At the DFT (r2SCAN) level, S on O's site in alpha-Al2O3 (R-3c) shows a Bader charge of the S atom (defect charge +5) of 1.84 e and a Bader charge of the S atom (defect charge +4) of 1.12 e.